First-principles data

According to r2SCAN, a neutral Ti-site vacancy in Sn₄TiO₁₀ in #2 (Ti-rich growth conditions) has a change in total magnetic moment of 0.0 μ_B.

According to PBE0, a C-for-N substitution next to a Si-on-N antisite in beta-silicon nitride has an E_bind (C_N¹⁻ + Si_N¹⁺ → (C_N–Si_N)⁰, positive = bound) of 2.42 eV and an E_bind (C_N¹⁻ + Si_N¹⁻ → (C_N–Si_N)²⁻, positive = bound) of -0.24 eV.

At the r2SCAN with HSE06 band edges level, a Mg-for-Sc substitution in yttrium scandate in #185 (under the most favorable growth conditions for the defect) shows an E_form at the VBM (q = +1) of 0.83 eV, an E_form at the VBM (q = 0) of 1.21 eV and an E_form at the VBM (q = -1) of 2.20 eV.

According to r2SCAN+rVV10, a neutral Bi-site vacancy in telluronevskite (Bi₃TeSe₂) (2d (1/3, 2/3, z) with z = 0.29, Bi-rich chemical potentials) has a defect formation energy without geometry optimisation of 1.61 eV.

According to r2SCAN with HSE06 band edges, a C-for-P substitution in Ga₂Sr₃P₄ in #15 (Wyckoff position 8f (0.16, 0.08, 0.58)) has a number of unpaired spins in charge state +2 of 1, a number of unpaired spins in charge state +1 of 0.00, a number of unpaired spins in charge state 0 of 1 and a number of unpaired spins in charge state -1 of 0.00.

According to r2SCAN, the (011̄2) ordered Sr₀.₅Ca₀.₅F₂ surface in #166 (2 F termination above SrCa) has a filled surface-state position with respect to the VB maximum of 0.20 eV, a depth of empty surface states below the conduction band minimum of 0.20 eV and a mean tensile surface stress (τ11 + τ22)/2 of 1.4 N/m.

According to r2SCAN+rVV10 with HSE06 band edges, a S-site vacancy in 2H-tungsten disulfide in #194 (under the most favorable growth conditions for the defect) has an E_form at the VBM (q = 0) of 1.87 eV, an E_form at the VBM (q = -1) of 3.03 eV and an E_form at the VBM (q = -2) of 4.80 eV.

According to r2SCAN, the (100) surface of TaW7 in P4/mmm (ending in TaW3 over 4 W) has a work function Φ of 4.82 eV.

At the r2SCAN level, the (001) ZnPtCe surface in #62 (Ce termination above Pt) shows a work function Φ of 2.55 eV.

At the r2SCAN+rVV10 on a learned potential's paths level, As hopping between interstitial positions in Sn₂Sr₅As₆ in #55 (path: the easiest) shows a migration energy ΔEm of 0.85 eV.

According to HSE06, the (112̄0) thallium(I) arsenate surface in #173 (Tl termination above TlO, from the bulk band edges) has an electron affinity χ of 2.42 eV.

According to r2SCAN, the (011) Zr₃SiC surface in #63 (2 Zr termination above Zr) has a surface energy per unit area of 1.97 J/m^2.